Calculated properties

At the SCAN level, ZrW3Si4 (space group No. 25) (+1% uniaxial strain along [010]) shows a density of states N(E) averaged over approximately E_F ± 0.2 eV of 0.425 states/eV per atom.
According to DFT-PBE, GaCu3 (space group No. 221) has a density of states N(E) averaged over approximately E_F ± 0.2 eV of 0.302 states/eV per atom and a mean magnitude of the group velocity on the Fermi surface of 10.70 10⁵ m/s.
At the DFT (LDA) level, BiSb3Se2Te4 (space group Imm2) (at 1.5 GPa) shows a density of states N(E) averaged over approximately E_F ± 0.2 eV of 0.589 states/eV per atom.
At the DFT-PBEsol level, Ti2AlN (space group No. 194) (-0.5% biaxial strain in the (10-10) plane) shows a density of states N(E) averaged over approximately E_F ± 0.2 eV of 0.458 states/eV per atom, an elastic strain energy of 0.719 meV per atom and an average in-plane stress (tensile positive) of -1.866 GPa.
According to DFT-PBE, La2CoCuSb4 (space group P-4m2) has a density of states N(E) averaged over approximately E_F ± 0.2 eV of 0.670 states/eV per atom, a spin polarization near E_F of -34.23 % and a largest atomic spin magnetic moment of 0.833 Bohr magnetons.
According to DFT-r2SCAN, AuGaSe2 (space group No. 156) has a density of states N(E) averaged over approximately E_F ± 0.2 eV of 0.285 states/eV per atom and a mean magnitude of the group velocity on the Fermi surface of 2.605 10⁵ m/s.
According to DFT-PBEsol, a sheet of NbSe2 (+1.2% uniaxial strain in its plane, at right angles to a shortest lattice vector) has a density of states N(E) averaged over approximately E_F ± 0.2 eV of 0.871 states/eV per atom, an elastic strain energy of 0.981 meV per atom and a uniaxial stress (tension positive) of 0.964 N/m.
At the DFT-PBEsol level, BaMnPd2 (space group No. 123) (on the lattice of BaMnAu2) shows a density of states N(E) averaged over approximately E_F ± 0.2 eV of 0.490 states/eV per atom, a mean magnitude of the group velocity on the Fermi surface of 4.475 10⁵ m/s, a spin polarization near E_F of 11.09 % and a largest atomic spin magnetic moment of 4.076 Bohr magnetons.
At the DFT (LDA) level, an atomically thin sheet of NbS2 shows a density of states N(E) averaged over approximately E_F ± 0.2 eV of 0.829 states/eV per atom.
According to BLYP, BiTaO2Se2 (space group No. 65) has a density of states N(E) averaged over approximately E_F ± 0.2 eV of 0.370 states/eV per atom.
According to DFT-PBEsol, W2Mo (space group No. 139) has a density of states N(E) averaged over approximately E_F ± 0.2 eV of 0.514 states/eV per atom and a mean magnitude of the group velocity on the Fermi surface of 7.342 10⁵ m/s.
At the TPSS level, SbBN2 (space group P-6m2) (on the lattice of AlBN2) shows a density of states N(E) averaged over approximately E_F ± 0.2 eV of 0.432 states/eV per atom and a mean magnitude of the group velocity on the Fermi surface of 4.142 10⁵ m/s.
According to DFT (LDA), Au3CuSn4 (space group No. 12) (-2% biaxial strain in the (001) plane) has a density of states N(E) averaged over approximately E_F ± 0.2 eV of 0.318 states/eV per atom, an elastic strain energy of 7.455 meV per atom and an average in-plane stress (tensile positive) of -2.903 GPa.
At the DFT (LDA) level, Cu3Au-type TiZn3 shows a density of states N(E) averaged over approximately E_F ± 0.2 eV of 0.756 states/eV per atom and a mean magnitude of the group velocity on the Fermi surface of 3.601 10⁵ m/s.
At the DFT-PBEsol level, RuNbO4 (space group No. 65) (+2% biaxial strain in the (001) plane, other dimensions held) shows a density of states N(E) averaged over approximately E_F ± 0.2 eV of 0.711 states/eV per atom, a spin polarization near E_F of -40.12 %, a largest atomic spin magnetic moment of 0.435 Bohr magnetons, an elastic strain energy of 12.25 meV per atom and an average in-plane stress (tensile positive) of 8.289 GPa.
According to DFT-PBEsol, AgHgH3 (space group No. 221) has a density of states N(E) averaged over approximately E_F ± 0.2 eV of 0.204 states/eV per atom, an elastic constant C11 of 86.72 GPa, an elastic constant C12 of 63.75 GPa and an elastic constant C44 of -25.89 GPa.
At the r²SCAN+rVV10 level, Ta3Si5 (space group P4/mmm) (at 5 GPa) shows a density of states N(E) averaged over approximately E_F ± 0.2 eV of 0.721 states/eV per atom.
At the PBE+rVV10L level, an atomically thin sheet of NbWSe4 shows a density of states N(E) averaged over approximately E_F ± 0.2 eV of 0.590 states/eV per atom.
According to DFT (LDA), Si4GeC3 (space group No. 215) (-2% biaxial strain in the (110) plane) has a density of states N(E) averaged over approximately E_F ± 0.2 eV of 0.109 states/eV per atom.
According to DFT-PBE, NiCu2 (space group No. 139) (-0.8% biaxial strain in the (001) plane) (remark: doubtful) has a density of states N(E) averaged over approximately E_F ± 0.2 eV of 0.669 states/eV per atom.
According to DFT (LDA), SnPt2Se6 (space group P-3m1) (+1% biaxial strain in the (0001) plane) has a density of states N(E) averaged over approximately E_F ± 0.2 eV of 0.148 states/eV per atom.
According to DFT-PBEsol, BiSb3SeTe5 (space group No. 44) (+1.5% biaxial strain in the (001) plane) has a density of states N(E) averaged over approximately E_F ± 0.2 eV of 0.573 states/eV per atom, an elastic strain energy of 3.271 meV per atom and an average in-plane stress (tensile positive) of 1.081 GPa.
At the DFT-PBE level, an atomically thin sheet of NbSnSe4 shows a density of states N(E) averaged over approximately E_F ± 0.2 eV of 0.439 states/eV per atom.
According to LDA (VWN), Ta3Mo3N4 (space group No. 99) (+1% uniaxial strain along [110]) has a density of states N(E) averaged over approximately E_F ± 0.2 eV of 0.350 states/eV per atom.